Calculated properties

With PBEsol, we obtain for the (100) surface plane of ordered CdS0.4Se0.4Te0.2 (No. 119) (d_slab = 6.5 Å) a specific surface energy of 0.4 J m⁻². Calculations on the (11-20) surface plane of ordered Ge0.5Sn0.5C (No. 160) (d_slab = 6.8 Å) with PBE yield a specific surface energy of 0.6 J m⁻². With EAM (force field), we obtain for the (010) surface plane of Mo3Al (No. 71) (d_slab = 8.8 Å) a specific surface energy of 1.7 J m⁻². With SevenNet-0 (machine-learned potential), we obtain for Nb2Mn (No. 164) a formation enthalpy of 0.1 eV per atom. With PBE+D3, we obtain for Ge substituting for Ga in β-GaSe (P63/mmc) (under -0.8% of biaxial strain in the (0001) plane, 1 in 16) (remark: doubtful: it includes the strain energy of another functional's geometry) an energy of substitution of 1.6 eV. Calculations on TaWMo2N4 (No. 156) with PBEsol yield a N(E) within ~0.4 eV of EF of 0.675 states/eV per atom. With rev-vdW-DF2, we obtain for ordered Sn0.5Ge0.5Se (No. 26) a unit cell dimension a of 4.025 Å, a length of lattice vector b of 4.464 Å, a unit cell dimension c of 11.30 Å, a calculated density of 5.714 g cm⁻³, an average nearest-neighbour interatomic distance of 2.634 Å and an average layer-to-layer distance of 5.650 Å. With PBEsol, we obtain for a neutral O-site vacancy (VO) in BaTaSbO6 (No. 149) (relative to the pure elements, supercell of 27 atoms) an E_f of 3.5 eV. With PBEsol, we obtain for the (010) surface plane of GeSi2N4 (No. 11) (d_slab = 4.4 Å) a specific surface energy of 2.7 J m⁻². Calculations on the (010) surface plane of ordered In0.2Al0.8As0.8Sb0.2 (No. 44) (d_slab = 8.2 Å) with PBE+D4 yield a conduction band minimum below the vacuum level of 4.2 eV. Calculations on ordered Al0.5In0.5GaO3 (No. 146) with GW (G0W0@PBE) yield a theoretical Eg of 4.4 eV. With PBE+D3(BJ), we obtain for Ag substituting for Zn in ZnSiSb2 (R3m) (1 in 7) a N(E) within ~0.4 eV of EF of 0.272 states/eV per atom.